Simulation summary

Al4 Hf1 Sc1 (F-43m, #216)
functional: PET-OMAD-S (machine-learned potential)
V/N: 17.3 A^3/atom

CuGaSeS (P-4)
functional: r2SCAN meta-GGA
V/N: 20.2 A^3/atom

Al1 Cu2 Ga1 Y1 (I4mm, #107), at 10 GPa
functional: SevenNet-l3i5 (machine-learned potential)
V/N: 15.8 A^3/atom

Co7 Mn1 (P4/mmm, #123)
functional: DFT (PBEsol)
V/N: 10.4 A^3/atom

Cd4 Mn1 Pd5 (P4/mmm, #123), no spin
functional: DFT (PBEsol)
V/N: 15.6 A^3/atom

Bi2 C1 N2 O2 (P-3m1, #164), +2.4% biaxial strain in the (10-10) plane
functional: PET-OMat-S (machine-learned potential)
V/N: 16.3 A^3/atom

F6 Mg1 Mn1 Rb2 (P4/mmm, #123), +0.5% biaxial strain in the (001) plane
functional: HSE06 hybrid DFT
remark: not the ground state
V/N: 14.6 A^3/atom

Sb8 Ti3 Y5 (R-3m, #166)
functional: r2SCAN meta-GGA
V/N: 26.6 A^3/atom

Ni2 Pd6 Ta1 (C2/m, #12)
functional: r2SCAN meta-GGA
V/N: 14.2 A^3/atom

C6H14S5 (C2, #5), at 3 GPa
functional: PET-MAD-S 1.6+D3(BJ) (machine-learned potential)
V/N: 9.7 A^3/atom

YNiAl3 (Pnma)
functional: DFT (PBEsol)
V/N: 17.1 A^3/atom

Ba1 O9 Sc4 Sr2 (R-3m, #166)
functional: mBEEF
V/N: 14.4 A^3/atom